DFT results

r²SCAN+rVV10 predicts that the reaction SiMe3(NMe2) → SiMe3* + NMe2* (opening one of the surface's Si-O bonds; SiMe3(NMe2) = (dimethylamino)trimethylsilane) on Cl-terminated α-cristobalite SiO₂(101) (4.9 Cl/nm²) (1.63 nm² supercell) has a length of the new Si-O bond in the product of 1.71 Å and a length of the new N-Si bond in the product of 1.70 Å.